{"formula": "Sc5Ni4Ge6 (013)", "sg": "Immm", "case": "NM calculation", "xc": "r2SCAN+rVV10", "surface energy [J/m2]": 1.67}